Computed values

A sheet of Pt3SSe2Te3 was studied in rSCAN (remark: doubtful), where its WF equals 5.24 eV. Within DFT-r2SCAN, a nanosheet of ReMoS$_4$ (uniaxial strain of +1% parallel to the shortest primitive vector) is found to have a WF of 4.45 eV. A sheet of RhO2 (+2% biaxial strain in its plane) was studied in DFT-PBEsol, where its WF equals 6.88 eV. Within HSE03, a sheet of WMoTe4 (remark: doubtful: this k-mesh is coarse for a metal) is found to have a WF of 4.66 eV. Within RPBE, a nanosheet of TiSTe (-1% in-plane biaxial strain) (remark: doubtful) is found to have a WF of 5.04 eV. Within DFT-r2SCAN, a nanosheet of SnZrSe$_4$ is found to have a WF of 5.97 eV. A nanosheet of ReMoNb$_2$SeS$_7$ (-1.5% in-plane biaxial strain) was studied in DFT-PBEsol (remark: doubtful), where its WF equals 5.42 eV. Within DFT-r2SCAN, a nanosheet of MoWTaS$_6$ (-1.2% in-plane biaxial strain) is found to have a WF of 5.88 eV.